Calculated properties

formula; space group; case; theory; result
chalcopyrite ZnGeAs2; I-42d, no. 122; [100] axis strained uniaxially by -2%; PBEsol; lowest optical phonon at the zone centre (negative if imaginary) 65.44 cm⁻¹
InCu2Sb; Pmmm, no. 47; -; HSE06; "density of states within about 0.2 eV of the Fermi level 0.304 states/eV per atom; mean Fermi velocity 11.86 10⁵ m/s"